Task: estimate the r²SCAN+rVV10 result for BaSnO2S (space group P4/mmm).
Answer: formation enthalpy -1.89 eV per atom

Q: What does r²SCAN give for Ti₄TaN₃ (space group Cmcm, no. 63)?
A: The formation enthalpy is -1.50 eV per atom.

Task: estimate the r²SCAN+U result for LiCoSiO₄ (space group C2, no. 5).
Answer: formation enthalpy -2.18 eV per atom

Q: What does r²SCAN+rVV10 give for Cs₂RbO (space group P3̄m1, no. 164)?
A: The formation enthalpy is -0.80 eV per atom.

Q: What does PBEsol give for Mg₂HfRh₂Ag (space group P4/mmm, no. 123)?
A: The formation enthalpy is -0.60 eV per atom.

Task: estimate the HSE06 result for CaHf2O5 (space group P21/c) (no spin).
Answer: formation enthalpy -3.42 eV per atom

Task: estimate the r²SCAN result for Cs2AuPO4 (space group C2/m).
Answer: formation enthalpy -1.96 eV per atom

Task: estimate the r²SCAN result for MgW₂C₃ (space group C2/m, no. 12).
Answer: formation enthalpy 0.13 eV per atom

Q: What does r²SCAN give for NaTaVCo₂Sb₃ (space group P3m1, no. 156)?
A: The formation enthalpy is -0.28 eV per atom.

Q: What does r²SCAN give for KW₂SbO₈ (space group P1, no. 1)?
A: The formation enthalpy is -2.12 eV per atom.

Task: estimate the r²SCAN result for CuMoO₄ (space group Cm, no. 8).
Answer: formation enthalpy -1.56 eV per atom
Experiment gives CuMoO4 (P-1) a formation enthalpy of -225 kcal/mol, or -1.63 eV/atom (298 K).

Q: What does r²SCAN+rVV10 give for InTeI (space group P3m1)?
A: The formation enthalpy is -0.51 eV per atom.

Task: estimate the r²SCAN result for NaCa2C6S2 (space group P21/m).
Answer: formation enthalpy -0.88 eV per atom

Q: What does r²SCAN give for Ti₅ZnB₄N (space group Pmmm, no. 47)?
A: The formation enthalpy is -1.05 eV per atom.

Task: estimate the PBEsol result for Hf₂TiSnB₄ (space group R3̄m, no. 166).
Answer: formation enthalpy -0.87 eV per atom

Q: What does r²SCAN+rVV10 give for KNaSb2Se4 (space group P1)?
A: The formation enthalpy is -0.75 eV per atom.

Q: What does r²SCAN+rVV10 give for Ga4GeS4 (space group I-4)?
A: The formation enthalpy is -0.66 eV per atom.

Q: What does r²SCAN+rVV10 give for Chevrel Mo₃Se₄?
A: The formation enthalpy is -0.59 eV per atom.

Task: estimate the vdW-DF-cx result for Sn₂MoS₂ (space group Amm2, no. 38).
Answer: formation enthalpy -0.50 eV per atom

Q: What does r²SCAN give for Ca₃PdP₂ (space group Pnma, no. 62)?
A: The formation enthalpy is -1.20 eV per atom.

Q: What does HSE06 give for AlSbO₄ (space group P4̄2₁m, no. 113)?
A: The formation enthalpy is -2.11 eV per atom.

Task: estimate the r²SCAN result for cubic NiP₂ (space group Pa3̄, no. 205).
Answer: formation enthalpy -0.42 eV per atom
In the lab, NiP2 (C2/c) shows a formation enthalpy of -129.3 kJ/mol (298 K, relative to white phosphorus).

Task: estimate the r²SCAN result for CsNaSnF₆ (space group Pbcn, no. 60).
Answer: formation enthalpy -2.98 eV per atom

Task: estimate the rev-vdW-DF2 result for Tl₂ZnO₂ (space group P3m1, no. 156).
Answer: formation enthalpy -0.88 eV per atom